DFT results

Calculations on the Ir3V (0001) surface [No. 194] (slab thickness = 8.6 Å) with PBEsol yield a surface energy of 2.97 J/m². With r2SCAN+rVV10, we obtain for Zr6MnSi2 [P-62m] a density of states within about 0.4 eV of the Fermi level of 0.997 states/eV per atom.